{"compound": "TiO₂ (rutile)", "system": "(110) film at -3% biaxial strain, space group Imma", "method": "DD-PBE0 on r²SCAN+rVV10 geometries", "remark": "not checked against measurements; functionals give different space groups", "calculated E_g [eV]": 3.23}
{"compound": "antipolar orthorhombic Pbca ZrO₂ with a barium cation fraction of 3.12% and a compensating oxygen-vacancy concentration of 1.56% of O sites", "system": "clamped to the polar phase's (001) plane at +1% biaxial strain, in its own lowest orientation, one quasi-random Zr31BaO63 cell", "method": "HSE06 on r²SCAN+rVV10 geometries", "remark": "not checked against measurements", "calculated E_g (counting any defect levels) [eV]": 5.32}
{"compound": "wurtzite Al0.83Sc0.17N with Gd on 4.17% of the cation sites", "system": "stress-free, one quasi-random Al38Sc8Gd2N48 cell", "method": "DFT-LDA", "remark": "the same calculation in HSE06 missed its lab check; 4f levels left out", "calculated E_g (counting any defect levels) [eV]": 3.52}
{"compound": "wurtzite GaN doped with Mg on 6.25% of cation sites and charge-compensated by vacancies on 2.08% of the N sites", "system": "stress-free, one quasi-random Ga45Mg3N47 cell", "method": "DFT-LDA", "remark": "the same calculation in HSE06 missed its lab check", "calculated E_g (counting any defect levels) [eV]": 0.88}
{"compound": "perovskite SrTiO₃ with 4 Sr replaced by Ca in a supercell of 8 formula units", "system": "one quasi-random cell, (001) film at 0% biaxial strain, space group Pm", "method": "HSE06 on r²SCAN+rVV10 geometries", "remark": "not checked against measurements; for one orientation of the dopants", "calculated E_g [eV]": 3.59}
{"compound": "zinc blende AlN co-doped with 4.17% Zn and 2.08% Ta on the cation sites", "system": "stress-free, one quasi-random Al45Zn2TaN48 cell", "method": "HSE06 on r²SCAN+rVV10 geometries", "remark": "this method missed its lab check", "calculated E_g (counting any defect levels) [eV]": 2.98}
{"compound": "rutile-phase TiO₂ containing 1 Mg in place of Ti and 1 vacant O site per 8 formula units", "system": "lowest arrangement found, (110) film clamped to the lattice of SnO2, space group P1", "method": "HSE06 on r²SCAN+rVV10 geometries", "remark": "not checked against measurements; for one orientation of the dopants", "calculated E_g [eV]": 3.97}
{"compound": "O-deficient Y-doped monoclinic HfO₂ (P21/c), 6.25% of cations replaced by Y, 1.56% of O sites vacant to balance the dopant and 1.56% more vacant and uncompensated", "system": "stress-free, one quasi-random Hf30Y2O62 cell", "method": "HSE", "remark": "not checked against measurements", "calculated E_g (counting any defect levels) [eV]": 2.52}
{"compound": "baddeleyite-type (P21/c) HfO₂ with Si substituting 6.25% of the cations and uncompensated vacancies on 3.12% of the O sites", "system": "stress-free, one quasi-random Hf30Si2O62 cell", "method": "HSE", "remark": "not checked against measurements", "calculated E_g (counting any defect levels) [eV]": 3.11}
{"compound": "vacancy-compensated Hf-doped zinc-blende AlN (Hf on 18.8% and vacancies on 6.25% of cation sites)", "system": "stress-free, one quasi-random Al36Hf9N48 cell", "method": "DFT-LDA", "remark": "the same calculation in HSE06 missed its lab check", "calculated E_g (counting any defect levels) [eV]": 1.57}
{"compound": "Y-doped ferroelectric orthorhombic ZrO₂ (Pca2_1) with 12.5% of the cations substituted, the dopants clustered on neighboring sites and charge-compensating vacancies on 3.12% of the O sites", "system": "stress-free, Zr28Y4O62 cell", "method": "r²SCAN", "remark": "not checked against measurements; the polar phase is strongly distorted", "calculated E_g (counting any defect levels) [eV]": 4.27}
{"compound": "tetragonal Hf₀.₅Zr₀.₅O₂ (P42/nmc) whose cation sites are 6.25% Gd and 3.12% Si and whose O sites are 1.56% vacant for charge compensation", "system": "stress-free, one quasi-random Zr15Hf14Gd2SiO63 cell", "method": "HSE06 on r²SCAN+rVV10 geometries", "remark": "not checked against measurements; 4f levels left out", "calculated E_g (counting any defect levels) [eV]": 5.76}
{"compound": "(Li, In)-codoped w-ZnO with Li on 8.33% and In on 8.33% of cation sites", "system": "stress-free, one quasi-random Zn40Li4In4O48 cell, uniform polarization reversal through the layered hexagonal structure", "method": "HSE06 on r²SCAN+rVV10 geometries", "calculated E_g (at the transition state) [eV]": 2.20}
{"compound": "Hf₀.₅Zr₀.₅O₂ in the monoclinic P21/c phase with cation-site fractions of 3.12% Ga and 3.12% Sc and a compensating O-site vacancy fraction of 1.56%", "system": "stress-free, one quasi-random Hf15Zr15GaScO63 cell", "method": "GGA-PBEsol", "remark": "not checked against measurements", "calculated E_g (counting any defect levels) [eV]": 3.63}
{"compound": "Ce-doped polar orthorhombic Hf₀.₅Zr₀.₅O₂ (Pca2₁) with Ce on 6.25% of cation sites", "system": "(111) film at -3% biaxial strain, one quasi-random Hf15Zr15Ce2O64 cell", "method": "GGA-PBEsol", "remark": "not checked against measurements", "calculated E_g (counting any defect levels) [eV]": 2.20}
{"compound": "polar orthorhombic (Pca21) HfO2 with In on 6.25% of the cation sites and Ta on 6.25% of the cation sites", "system": "stress-free, one quasi-random Hf28In2Ta2O64 cell", "method": "r²SCAN", "remark": "not checked against measurements", "calculated E_g (counting any defect levels) [eV]": 4.24}